When an O atom (bonded to 2 In and 1 Ga; 3.51 Å from the defect) at an O vacancy (charge 0; the missing O was bonded to 2 In and 2 Zn; nearest metals Zn at 1.7 Å, In at 1.9 Å, In at 2.1 Å, Zn at 2.6 Å and Zn at 3.2 Å) in amorphous InGaZnO₄ generated with a cooling rate of 270 K/ps is calculated with LAK on r²SCAN geometries (remark: such values missed their lab check; a learned potential made the glass), the ¹⁷O quadrupolar coupling constant C_Q is 4.61 MHz.